Simulation summary

reaction Ir(MeCp)(cod)* → Ir(cyclo[C(CH2)CHCHCHCH])(cod)* + H* on Ir(211) precovered with 1.1 (MeCp) per nm², 1.82 nm² cell, cod: 1,5-cyclooctadiene by optB88-vdW//rev-vdW-DF2 (remark: the same calculation in rev-vdW-DF2 missed its lab check on clean surfaces' barriers) → E$_a$,app (from the gas-phase reactant) -3.12 eV
the reaction CH3OH* → CH3O* + H* on Ru(10-15) precovered with 1.2 dmpd per nm², 1.69 nm² cell, dmpd: 2,4-dimethylpentadienyl by r2SCAN+rVV10//rev-vdW-DF2 (remark: not checked against measurements) → ΔE$_{rxn}$ (species adsorbed separately) -0.84 eV